Computed values

Crystal & System & Theory & Remark & Nuclear quadrupole coupling constant C_Q of ¹⁷O [MHz] \\
\hline
amorphous InGaZnO4 of low density (4.75 g/cm³) & O atom (bonded to 2 In and 2 Zn; 2.84 Å from the defect) at an O vacancy holding one H (charge +1; as H on metal; the missing O was bonded to 1 In and 3 Zn; nearest metals Zn at 1.9 Å, In at 1.9 Å, Zn at 2.0 Å, Zn at 3.1 Å and Zn at 3.2 Å) & LAK on r2SCAN geometries & such values missed their lab check; a learned potential made the glass & -2.34 \\